DFT results

When ZrTiO4 (I-4m2) is calculated with PBEsol (remark: doubtful: the cell and its end members may not have kept one structure), the energy relative to the composition-weighted average of TiO₂ and ZrO₂ in their I41/amd forms is 29.39 meV per atom.